First-principles data

TmAuW$_2$O$_8$ (#13) by r2SCAN => formation energy -2.3 eV/atom
ScPt$_2$In$_2$ (#59) by r2SCAN+rVV10 => formation energy -0.9 eV/atom
Y$_2$AuSe (#63) by r2SCAN => formation energy -1.5 eV/atom
ZrNiSi (Pnma) by r2SCAN => formation energy -0.9 eV/atom